Simulation summary

When the reaction MoF6 → MoF4* + F* + F* at a full inhibitor layer of ethanol (bound by EtOH → C2H5O* + ½ H2; 5.9 per nm²) on Mo(110) (clean surface) (1.54 nm² cell, gas at 10 Pa) is calculated with transition-state theory on r2SCAN+rVV10 (remark: not checked against measurements; an upper limit; the adsorbed precursor is ionized, so this holds only at about one per cell; the inhibitors move aside, over an unknown barrier; with estimated vibrations), the log10 of the site-normalized net reaction rate in s⁻¹ at 250 °C, with competing channels neglected is 4.2, the log10 of the site-normalized net reaction rate in s⁻¹ at 400 °C, with competing channels neglected is 4.1 and the log10 of the site-normalized net reaction rate in s⁻¹ at 550 °C, with competing channels neglected is 4.1.

When Co(CO)3(NO) adsorbed on a full inhibitor layer of aniline (bound by aniline → C6H6N* + ½ H2; 4.5 per nm²), less one molecule per cell, on clean TiN(100) surface (1.78 nm² cell) is calculated with transition-state theory on optB88-vdW//r2SCAN+rVV10 (remark: not checked against measurements; it binds more strongly between the inhibitors; rates may be too high at low temperature; with estimated vibrations), the Arrhenius desorption activation energy of the intact molecule at 250 °C is 0.48 eV, the log10(k$_{des}$/s⁻¹) for molecular desorption at 150 °C is 11.0, the log10(k$_{des}$/s⁻¹) for molecular desorption at 250 °C is 12.1 and the log10(k$_{des}$/s⁻¹) for molecular desorption at 350 °C is 12.8.

We ran optB88-vdW//r2SCAN+rVV10 on the reaction Co(C5H5)* + H2 → CoH(C5H5)* + H* (with that H on an atom that held the fragment) on methylated amorphous SiO2 (a model of SiOCH), with 2.8 Si-CH3 and 1.4 OH per nm², carrying the product of O-H* + CoCp2 → O-Co(C5H5)* + CpH (1.45 nm² cell) (remark: not checked against measurements; one patch of a glass that a learned potential made; the precursor's own reaction is doubtful; the slab may have a lower form) and found that its ΔE, separated reactants → adsorbed products, annealed surface is -0.03 eV.

We ran transition-state theory on rev-vdW-DF2//r2SCAN+rVV10 on H2O adsorbed on a full inhibitor layer of pyridine (bound by pyridine → C5H4N* + H*; 2.0 per nm²) on amorphous MoO3 with 4.1 OH per nm² (a model of molybdenum's native oxide) (1.46 nm² cell, gas at 10 Pa) (remark: r2SCAN+rVV10 missed its lab check on layers' densities and losses; a structure isn't fully relaxed; its electronic state is in doubt; one patch of a glass that a learned potential made) and found that its log₁₀ of the equilibrium fractional surface coverage of the undissociated molecule at 250 °C, reactions excluded is -7.5.